DFT results

Q: What does PET-OMAD-S (machine-learned potential) give for a neutral Li interstitial in SiGe (Imm2) (under +1.2% of biaxial strain in the (110) plane, 32-atom cell, Si-rich)?
A: The ΔE_f is -0.05 eV.

Task: estimate the GGA-PBEsol result for a neutral arsenic vacancy (V_As) in InGaPAs (Pmm2, orthorhombic) (32-atom cell, from the pure elements).
Answer: ΔE_f 2.48 eV

Task: estimate the MACE-MPA-0 (machine-learned potential) result for a neutral gallium vacancy (V_Ga) (site 4 of 4) in Ga₂AlN₃ (P3m1, trigonal) (48-atom cell, from the pure elements).
Answer: ΔE_f 6.14 eV

Q: What does r²SCAN give for neutral antisite magnesium on the nickel sublattice (Mg_Ni) (3-fold site) in Mg₃Ni₂₀B₆ (Fm3̄m, cubic) (29-atom cell, from the pure elements) (remark: doubtful: it includes the strain energy of another functional's geometry)?
A: The ΔE_f is 0.93 eV.

Task: estimate the WC result for a neutral selenium vacancy (V_Se) (site 3 of 3) in HfSnSSe₃ (P3m1, trigonal) (24-atom cell, from the pure elements) (remark: doubtful: it includes the strain energy of another functional's geometry).
Answer: ΔE_f 3.57 eV

Task: estimate the LDA result for neutral antisite titanium on the manganese sublattice (Ti_Mn) in TiCo₂Mn (Fm3̄m, cubic) (32-atom cell, from the pure elements).
Answer: ΔE_f -0.89 eV

Q: What does GGA-PBEsol give for neutral antisite ruthenium on the selenium sublattice (Ru_Se) in RuSeTe (Pmn2₁, orthorhombic) (24-atom cell, from the pure elements) (remark: doubtful: it includes the strain energy of another functional's geometry)?
A: The ΔE_f is 3.53 eV.

Q: What does WC give for a neutral arsenic vacancy (V_As) (next to 1 Al and 3 Ga) in GaAl₂As₃ (P3m1, trigonal) (24-atom cell, from the pure elements) (remark: doubtful: it includes the strain energy of another functional's geometry)?
A: The ΔE_f is 3.04 eV.

Task: estimate the r²SCAN result for a neutral Fe-on-Pd antisite (next to 2 Fe, 2 Mn, 6 Ni and 2 Pd) in MnFe2Pd3Ni6 (Pm) (24-atom cell, from the pure elements) (remark: doubtful: it includes the strain energy of another functional's geometry).
Answer: ΔE_f 0.25 eV

Q: What does PET-OMat-S (machine-learned potential) give for neutral antisite cobalt on the gallium sublattice (Co_Ga) (12-fold site) in TiCoGa₅ (P4/mmm, tetragonal) (28-atom cell, from the pure elements)?
A: The ΔE_f is -0.85 eV.

Q: What does PBE+rVV10L give for a neutral sulfur vacancy (V_S) (site 3 of 3) in ordered MoS₁.₅Se₀.₅ (Pmn2₁, orthorhombic) (24-atom cell, from the pure elements) (remark: doubtful: it includes the strain energy of another functional's geometry)?
A: The ΔE_f is 3.06 eV.

Q: What does r2SCAN+rVV10 give for a neutral In vacancy (site 1 of 4) in In4Se3S (P3m1) (32-atom cell, from the pure elements) (remark: doubtful: it includes the strain energy of another functional's geometry)?
A: The ΔE_f is 3.21 eV.

Task: estimate the r²SCAN result for a neutral Ga vacancy in fluorite-type PtGa2 (Fm-3m) (24-atom cell, Pt-rich) (remark: doubtful).
Answer: ΔE_f 0.42 eV

Task: estimate the SevenNet-0 (machine-learned potential) result for a neutral Mg vacancy (site 2 of 4) in Mg4SeTe3 (P3m1) (under -1% of biaxial strain in the (0001) plane (on the ordered crystal's own axes), 32-atom cell, from the pure elements).
Answer: ΔE_f 2.14 eV

Task: estimate the GGA-PBEsol result for a neutral magnesium vacancy (V_Mg) in MgSiO₃ (C2/m, monoclinic) (30-atom cell, from the pure elements).
Answer: ΔE_f 7.81 eV

Q: What does GGA-PBEsol give for a neutral Li interstitial in LiAlS2 (P3m1) (36-atom cell, from the pure elements) (remark: doubtful)?
A: The ΔE_f is -0.24 eV.

Task: estimate the GGA-PBE result for a neutral Cu interstitial in HfZrN2I2 (R3m) (24-atom cell, from the pure elements) (remark: doubtful: it includes the strain energy of another functional's geometry).
Answer: ΔE_f 1.97 eV

Task: estimate the r²SCAN result for a neutral Ge-on-Pt antisite (next to 2 Ge and 4 Si) in Pt2GeSi (Pmma) (32-atom cell, from the pure elements) (remark: doubtful: it includes the strain energy of another functional's geometry).
Answer: ΔE_f 4.15 eV

Task: estimate the r²SCAN result for neutral antisite tin on the bismuth sublattice (Sn_Bi) (site 2 of 4) in a sheet of SnGeBi₄Se₄Te₄ (28-atom cell, from the pure elements) (remark: doubtful: it includes the strain energy of another functional's geometry).
Answer: ΔE_f -0.07 eV

Q: What does GGA-PBE give for neutral antisite phosphorus on the germanium sublattice (P_Ge) in chalcopyrite ZnGeP₂ (I4̄2d, tetragonal) (32-atom cell, from the pure elements)?
A: The ΔE_f is 1.29 eV.

Task: estimate the PET-OMat-S+D3(BJ) (machine-learned potential) result for a neutral N vacancy (site 7 of 8) in ScAlN2 (P3m1) (48-atom cell, from the pure elements).
Answer: ΔE_f 3.58 eV

Q: What does MACE-MPA-0 (machine-learned potential) give for a neutral chlorine vacancy (V_Cl) (site 3 of 3) in K₃Mn₂Cl₇ (I4/mmm, tetragonal) (24-atom cell, from the pure elements)?
A: The ΔE_f is 2.42 eV.

Task: estimate the GGA-PBEsol result for a neutral Si vacancy (next to 1 Mo, 5 Si, 3 Ta and 1 W) in TaWMoSi6 (Fmm2) (27-atom cell, from the pure elements).
Answer: ΔE_f 3.18 eV

Q: What does GGA-PBE give for a neutral aluminum vacancy (V_Al) (site 1 of 3) in ZnAl₆ (R3̄m, rhombohedral) (28-atom cell, Al-rich)?
A: The ΔE_f is 0.64 eV.